{"compound": "hexagonal YLu", "space_group": "P-6m2, no. 187", "system": "superlattice period 3 + 3", "method": "optB88-vdW", "near-Fermi-level density of states (DOS, window half-width ≈ 0.4 eV) [states/eV per atom]": 1.629}
{"compound": "orthorhombic La2Cu2Zn4SiGe", "space_group": "Pmm2, no. 25", "system": "superlattice period 1 + 1", "method": "SOGGA", "near-Fermi-level density of states (DOS, window half-width ≈ 0.4 eV) [states/eV per atom]": 0.377}
{"compound": "orthorhombic Cr2HfZrTa2C6", "space_group": "Pmm2, no. 25", "system": "superlattice period 1 + 1", "method": "optPBE-vdW", "near-Fermi-level density of states (DOS, window half-width ≈ 0.4 eV) [states/eV per atom]": 0.437, "spin polarization ratio near the Fermi energy [%]": 38.55, "maximum site-projected spin moment [μB]": 1.992}
{"compound": "tetragonal Pt2AuZn", "space_group": "P4/mmm, no. 123", "method": "DFT-PBEsol", "near-Fermi-level density of states (DOS, window half-width ≈ 0.4 eV) [states/eV per atom]": 0.671, "arithmetic mean of the Voigt and Reuss shear moduli [GPa]": 60.79, "E_VRH [GPa]": 166.7, "C11 [GPa]": 263.7, "C12 [GPa]": 191.0, "C13 [GPa]": 190.2}
{"compound": "Co2InS2", "space_group": "I4/mmm", "method": "MS-PBEl", "near-Fermi-level density of states (DOS, window half-width ≈ 0.4 eV) [states/eV per atom]": 0.651, "spin polarization ratio near the Fermi energy [%]": 20.56, "maximum site-projected spin moment [μB]": 0.795}
{"compound": "monoclinic In2AlGaN2As2", "space_group": "Pc, no. 7", "system": "superlattice period 2 + 2", "method": "DFT (r2SCAN)", "near-Fermi-level density of states (DOS, window half-width ≈ 0.4 eV) [states/eV per atom]": 0.077}
{"compound": "tetragonal CrRh3Zn2", "space_group": "P4/mmm, no. 123", "method": "DFT-PBEsol", "remark": "doubtful", "near-Fermi-level density of states (DOS, window half-width ≈ 0.4 eV) [states/eV per atom]": 0.788}
{"compound": "tetragonal WIr2Pt2", "space_group": "P4/m, no. 83", "system": "superlattice period 1 + 1", "method": "DFT-PBEsol", "near-Fermi-level density of states (DOS, window half-width ≈ 0.4 eV) [states/eV per atom]": 0.980}
{"compound": "orthorhombic MoWSiGe3", "space_group": "Amm2, no. 38", "system": "superlattice period 1 + 1", "method": "M06-SX", "near-Fermi-level density of states (DOS, window half-width ≈ 0.4 eV) [states/eV per atom]": 0.077}
{"compound": "rhombohedral ZrSe2", "space_group": "R3m, no. 160", "method": "optB86b-vdW", "near-Fermi-level density of states (DOS, window half-width ≈ 0.4 eV) [states/eV per atom]": 0.552}
{"compound": "rhombohedral Ba3PtPd8", "space_group": "R-3m, no. 166", "method": "DFT-PBEsol", "near-Fermi-level density of states (DOS, window half-width ≈ 0.4 eV) [states/eV per atom]": 0.634}
{"compound": "CrMoO4", "space_group": "R3m", "system": "1 + 1 superlattice", "method": "DFT (LDA)", "near-Fermi-level density of states (DOS, window half-width ≈ 0.4 eV) [states/eV per atom]": 0.135}
{"compound": "B2 RhAl", "space_group": "Pm-3m, no. 221", "method": "OFR2", "near-Fermi-level density of states (DOS, window half-width ≈ 0.4 eV) [states/eV per atom]": 0.334}
{"compound": "CrFePt6", "space_group": "P4/mmm", "system": "1 + 1 superlattice", "method": "rSCAN", "near-Fermi-level density of states (DOS, window half-width ≈ 0.4 eV) [states/eV per atom]": 0.833, "spin polarization ratio near the Fermi energy [%]": 37.45, "maximum site-projected spin moment [μB]": 3.663}
{"compound": "trigonal Ag4PtAu", "space_group": "P-3m1, no. 164", "system": "superlattice period 4 + 4", "method": "SCAN+rVV10", "near-Fermi-level density of states (DOS, window half-width ≈ 0.4 eV) [states/eV per atom]": 0.299}
{"compound": "Ta2Si3", "space_group": "C2/m", "method": "DFT-PBEsol", "near-Fermi-level density of states (DOS, window half-width ≈ 0.4 eV) [states/eV per atom]": 0.314}
{"compound": "tetragonal SrCaMg4In2O2", "space_group": "P4/mmm, no. 123", "system": "superlattice period 1 + 1", "method": "OFR2", "near-Fermi-level density of states (DOS, window half-width ≈ 0.4 eV) [states/eV per atom]": 0.326}
{"compound": "monoclinic MnRuAs2P2", "space_group": "P2, no. 3", "system": "superlattice period 2 + 2", "method": "DFT (r2SCAN)", "near-Fermi-level density of states (DOS, window half-width ≈ 0.4 eV) [states/eV per atom]": 0.265, "spin polarization ratio near the Fermi energy [%]": -49.14, "maximum site-projected spin moment [μB]": 2.639}
{"compound": "cubic TiNbCo4", "space_group": "F-43m, no. 216", "system": "superlattice period 1 + 1", "method": "MN15-L", "remark": "doubtful", "near-Fermi-level density of states (DOS, window half-width ≈ 0.4 eV) [states/eV per atom]": 1.155, "spin polarization ratio near the Fermi energy [%]": -33.80, "maximum site-projected spin moment [μB]": 1.834}
{"compound": "monoclinic AgLaPdPtAl2", "space_group": "P2/c, no. 13", "system": "superlattice period 2 + 2", "method": "N12", "near-Fermi-level density of states (DOS, window half-width ≈ 0.4 eV) [states/eV per atom]": 0.558}
{"compound": "MnSeS", "space_group": "P-3m1", "system": "4 + 4 superlattice", "method": "r²SCAN+rVV10", "near-Fermi-level density of states (DOS, window half-width ≈ 0.4 eV) [states/eV per atom]": 0.244, "spin polarization ratio near the Fermi energy [%]": 72.92, "maximum site-projected spin moment [μB]": 3.319}
{"compound": "trigonal CVMo", "space_group": "P-3m1, no. 164", "system": "superlattice period 2 + 2", "method": "AM05", "near-Fermi-level density of states (DOS, window half-width ≈ 0.4 eV) [states/eV per atom]": 0.506}
{"compound": "orthorhombic ZrTiNb4Cd2", "space_group": "Pmmm, no. 47", "system": "superlattice period 2 + 2", "method": "DFT-PBEsol", "near-Fermi-level density of states (DOS, window half-width ≈ 0.4 eV) [states/eV per atom]": 1.165}
{"compound": "TiCu3", "space_group": "Pmmn", "method": "DFT (r2SCAN)", "near-Fermi-level density of states (DOS, window half-width ≈ 0.4 eV) [states/eV per atom]": 0.561}